{"compound": "elementary reaction Mo(C6H6)(CO)3(ads) → Mo(cyclo[CCHCHCHCHCH])(CO)3(ads) + H(ads) on Mo(110) bearing 9.1 pre-adsorbed NH per nm²", "system": "slab area 1.75 × 10⁻¹⁴ cm² per cell", "method": "rev-vdW-DF2", "remark": "the barrier may be too high, as the path starts above the reactants' lowest state; counts from the reactant's rearranged layer; the top may be too high, as its layer is in a higher form than the reactant's", "C–H distance in the transition state, breaking bond [Å]": 1.46, "transition-state imaginary-mode wavenumber with immobile slab atoms, sign dropped [cm⁻¹]": 978, "q_ads(TS), net Bader charge [e]": -2.02, "ZPVE correction to the forward barrier height [eV]": -0.16}
{"compound": "conversion of adsorbed CHC(CF3)O and adsorbed oxygen into adsorbed CC(CF3)O and adsorbed OH on Rh(100)", "method": "rev-vdW-DF2", "C–H distance in the transition state, breaking bond [Å]": 1.38, "H···O distance in the TS geometry (bond making) [Å]": 1.22, "transition-state imaginary-mode wavenumber with immobile slab atoms, sign dropped [cm⁻¹]": 1401, "q_ads(TS), net Bader charge [e]": -1.30, "ZPVE correction to the forward barrier height [eV]": -0.12}
{"compound": "H atom transfer from adsorbed CH2CHNH2 to the Al-terminated Ni2Al3(10-11) surface, leaving CHCHNH2*", "method": "rev-vdW-DF2", "remark": "a much lower path may exist", "C–H distance in the transition state, breaking bond [Å]": 1.39, "transition-state imaginary-mode wavenumber with immobile slab atoms, sign dropped [cm⁻¹]": 781, "q_ads(TS), net Bader charge [e]": -1.19, "ZPVE correction to the forward barrier height [eV]": -0.18}
{"compound": "H atom transfer from adsorbed Ni(CH2CHCH2)2 to the Al-terminated NiAl(100) surface, leaving Ni(CH2CHCH2)(CH2CHCH)*", "method": "rev-vdW-DF2", "C–H distance in the transition state, breaking bond [Å]": 1.62, "transition-state imaginary-mode wavenumber with immobile slab atoms, sign dropped [cm⁻¹]": 883, "q_ads(TS), net Bader charge [e]": -3.51, "ZPVE correction to the forward barrier height [eV]": -0.16}
{"compound": "reaction Ir(C2H4)2(acac)* + O* → Ir(CH3C(O)CC(CH3)O)(C2H4)2* + OH* on Ir(111) precovered with 7.4 O per nm²", "system": "1.61 nm² cell, acac: acetylacetonate", "method": "rev-vdW-DF2", "C–H distance in the transition state, breaking bond [Å]": 1.43, "H···O distance in the TS geometry (bond making) [Å]": 1.16, "transition-state imaginary-mode wavenumber with immobile slab atoms, sign dropped [cm⁻¹]": 1077, "q_ads(TS), net Bader charge [e]": -0.34, "ZPVE correction to the forward barrier height [eV]": -0.17}
{"compound": "loss of one H atom from adsorbed CHCHCC to the Al/Ru-terminated RuAl(110) surface, leaving CCHCC* and H*", "method": "rev-vdW-DF2", "C–H distance in the transition state, breaking bond [Å]": 1.56, "transition-state imaginary-mode wavenumber with immobile slab atoms, sign dropped [cm⁻¹]": 900, "q_ads(TS), net Bader charge [e]": -1.83, "ZPVE correction to the forward barrier height [eV]": -0.17}
{"compound": "reaction Co(acac)* → Co(CH3C(O)CC(CH3)O)* + H* on Co/Si-terminated CoSi2(110)", "system": "acac: acetylacetonate", "method": "rev-vdW-DF2", "remark": "the surface itself rearranges; DFT didn't follow the whole path", "C–H distance in the transition state, breaking bond [Å]": 1.11, "transition-state imaginary-mode wavenumber with immobile slab atoms, sign dropped [cm⁻¹]": 279, "q_ads(TS), net Bader charge [e]": -1.35, "ZPVE correction to the forward barrier height [eV]": -0.06}
{"compound": "the reaction Cu(hfac)(cod)* → Cu(CF3C(O)CC(CF3)O)(cod)* + H* on Al-terminated θ-CuAl2(001) precovered with 15.9 Al per nm²", "system": "1.83 nm² cell, cod: 1,5-cyclooctadiene, hfac: hexafluoroacetylacetonate", "method": "rev-vdW-DF2", "remark": "the surface itself rearranges", "C–H distance in the transition state, breaking bond [Å]": 1.89, "transition-state imaginary-mode wavenumber with immobile slab atoms, sign dropped [cm⁻¹]": 859, "q_ads(TS), net Bader charge [e]": -2.76, "ZPVE correction to the forward barrier height [eV]": -0.22}
{"compound": "the reaction CH3NC(CH3)O* + O* → CH3C(O)NCH2* + OH* on Co(0001)", "method": "rev-vdW-DF2", "C–H distance in the transition state, breaking bond [Å]": 1.45, "H···O distance in the TS geometry (bond making) [Å]": 1.20, "transition-state imaginary-mode wavenumber with immobile slab atoms, sign dropped [cm⁻¹]": 1264, "q_ads(TS), net Bader charge [e]": -1.42, "ZPVE correction to the forward barrier height [eV]": -0.15}
{"compound": "the reaction Co(acac)3* → Co(CH3C(O)CHC(CH2)O)(acac)2* + H* on Co/Si-terminated CoSi(100) precovered with 1.9 N(CH3)2 per nm²", "system": "1.56 nm² cell, acac: acetylacetonate", "method": "rev-vdW-DF2", "C–H distance in the transition state, breaking bond [Å]": 1.70, "transition-state imaginary-mode wavenumber with immobile slab atoms, sign dropped [cm⁻¹]": 667, "q_ads(TS), net Bader charge [e]": -1.59, "ZPVE correction to the forward barrier height [eV]": -0.16}
{"compound": "reaction CH* → C* + H* on Al-terminated Al3Ti(110) precovered with 10.7 C per nm²", "system": "slab area 1.4 × 10⁻¹⁴ cm² per cell", "method": "rev-vdW-DF2", "remark": "the layer has a lower arrangement that the search missed; the surface itself rearranges; counts from the reactant's rearranged layer; may include a further rebuilding of the surface", "C–H distance in the transition state, breaking bond [Å]": 1.72, "transition-state imaginary-mode wavenumber with immobile slab atoms, sign dropped [cm⁻¹]": 1153, "ZPVE correction to the forward barrier height [eV]": -0.12}
{"compound": "reaction Ru(MeCp)2* + O* → Ru(cyclo[C(CH2)CHCHCHCH])(MeCp)* + OH* on Ru(0001) precovered with 7.5 O per nm²", "system": "slab area 1.59 × 10⁻¹⁴ cm² per cell", "method": "rev-vdW-DF2", "C–H distance in the transition state, breaking bond [Å]": 1.63, "H···O distance in the TS geometry (bond making) [Å]": 1.06, "transition-state imaginary-mode wavenumber with immobile slab atoms, sign dropped [cm⁻¹]": 229, "q_ads(TS), net Bader charge [e]": -0.09, "ZPVE correction to the forward barrier height [eV]": -0.06}
{"compound": "elementary step CH3CH* → CH3C* + H* on the Al/Cu-terminated η2-CuAl(001) surface, with cell axes ordered b < c < a", "method": "rev-vdW-DF2", "C–H distance in the transition state, breaking bond [Å]": 1.81, "transition-state imaginary-mode wavenumber with immobile slab atoms, sign dropped [cm⁻¹]": 803, "q_ads(TS), net Bader charge [e]": -1.52, "ZPVE correction to the forward barrier height [eV]": -0.15}